Sc2Re3Al intermetallic (space group P63/mmc, No. 194) / r2SCAN meta-GGA / computed energy band gap 0.00 eV
LuWO4Br (space group P4/nmm, No. 129) / r2SCAN meta-GGA / computed energy band gap 4.16 eV
RbKNa2Bi2Si2O7(CO3)2 (space group P2) / HSE06 hybrid DFT / computed energy band gap 4.91 eV
lanthanum bismuth magnesium oxide (La4Bi2MgO4) (space group I4/mmm, No. 139) / r2SCAN meta-GGA / computed energy band gap 0.34 eV
Rb2Ga2Se3 (space group C2/m) / HSE06 hybrid DFT / computed energy band gap 2.01 eV
hafnium cobalt phosphide (HfCoP) (space group Pnma, No. 62) / HSE06 hybrid DFT / computed energy band gap 0.00 eV
Cs2Na3WAs3Se (space group P21/c, No. 14) / HSE06 hybrid DFT / computed energy band gap 1.29 eV
Ac5Sc2Nb3Te5 (space group I4/mmm) / r²SCAN+rVV10 / computed energy band gap 0.00 eV
scandium zirconium nitride (ScZr4N5) (space group I4/m, No. 87) / r2SCAN meta-GGA / computed energy band gap 0.00 eV
TlNb3O8 (space group C2/m) / HSE06 hybrid DFT / computed energy band gap 3.31 eV
Li3Zn4SbS8 (space group P-4) / HSE06 hybrid DFT / computed energy band gap 1.77 eV
stannite-type Cu2ZnSiTe4 / HSE06 hybrid DFT / computed energy band gap 1.02 eV; vs experiment: band gap 1.47 eV (tetragonal)